According to CCSD(T)//ωB97X-D3(BJ), the gas-phase reaction B(CH3)(OH)2 + H2O → B(OH)3 + CH4 (remark: the same calculation in ωB97M-V missed its lab check on activation energies) has an activation enthalpy at 298 K (from separated reactants, singlet path) of 155.4 kJ/mol.